Simulation summary

With DFT-PBEsol, we obtain for Ga3Al2As2Sb3 (Cm) a shortest interatomic distance of 2.456 Å.

With DFT-PBEsol, we obtain for GeSiN₂O (Cc, no. 9) a shortest interatomic distance of 1.630 Å.

Calculations on Na₆ZnGe₂ (C2/m, no. 12) with DFT-r2SCAN yield a shortest interatomic distance of 2.386 Å.

With DFT (LDA), we obtain for NbAs₂ (C2/m, no. 12) a shortest interatomic distance of 2.435 Å.

With DFT-PBEsol, we obtain for ordered Zr₀.₂Ti₀.₈N (C2/m, no. 12) a shortest interatomic distance of 2.058 Å.

Calculations on ordered Ga₀.₅Al₀.₅Sb (Cm, no. 8) with DFT-PBE yield a shortest interatomic distance of 2.808 Å.

Calculations on Sc₃AlIn₂N₆ (C2/m, no. 12) with DFT (LDA) yield a shortest interatomic distance of 2.066 Å.

With DFT-PBE, we obtain for Sc3In2N5 (C2/m) a shortest interatomic distance of 2.233 Å.

Calculations on RuCo (P2/m) with DFT-PBE yield a shortest interatomic distance of 2.530 Å.

Calculations on ordered AlP₀.₅As₀.₅ (Cm, no. 8) with DFT-PBE yield a shortest interatomic distance of 2.379 Å.

Calculations on ordered Mg₀.₅Zn₀.₅O (C2/m, no. 12) with DFT-PBEsol yield a shortest interatomic distance of 2.098 Å.

With DFT-PBE, we obtain for Ag₂CuAl₂ (C2/m, no. 12) a shortest interatomic distance of 2.730 Å.